{"compound": "OH-terminated amorphous Al₂O₃ (7.2 OH nm⁻²)", "system": "reaction Mo(CO)6 → Mo(CO)5* + CO at a full inhibitor layer of pyridine (bound by pyridine → pyridine*; 0.9 per nm²), 1.11 nm² supercell", "method": "HSE06-D3(BJ)//r²SCAN+rVV10", "remark": "not checked against measurements; one patch of a glass that a learned potential made; the slab has a lower form", "transition-state energy relative to the separated reactants [eV]": 0.11, "ΔE‡ (from the adsorbed state) [eV]": 1.10, "energy of the adsorbed products relative to the separated reactants [eV]": -0.54, "overall energy change of reaction from isolated reactants to isolated products [eV]": -0.20}